Simulation summary

r²SCAN+rVV10 predicts that Cs2MnTiTe4 in Fddd, #70 has a volume of 40.2 Å³/atom.

r²SCAN+rVV10 predicts that Y2AsTe in P63/mmc has a volume of 26.7 Å³/atom.

r2SCAN gives BaPF in Cmcm, #63 a volume of 22.4 Å³/atom.

r²SCAN+rVV10 predicts that ZrInBi in I4/mmm, #139 has a volume of 25.5 Å³/atom.

r2SCAN predicts that LaAu2Ga3 in P6/mmm, #191 has a volume of 19.8 Å³/atom.

r²SCAN+rVV10 gives C12H16O5 in P-1, #2 a volume of 8.6 Å³/atom.

r2SCAN gives Mg5NiZn4 in P4/mmm a volume of 16.5 Å³/atom.

r²SCAN+rVV10 gives RbGdBeS3 in Cmcm a volume of 24.6 Å³/atom.

r2SCAN predicts that Sr2Pd2Ga in Fdd2, #43 has a volume of 24.3 Å³/atom.

r2SCAN gives Ir4ZnAl3 in R-3m, #166 a volume of 13.4 Å³/atom.

r²SCAN+rVV10 predicts that C24H30CdN4O10S2 in C2, #5 has a volume of 9.3 Å³/atom.

r2SCAN predicts that Fe7Ir in Im-3m, #229 has a volume of 12.2 Å³/atom.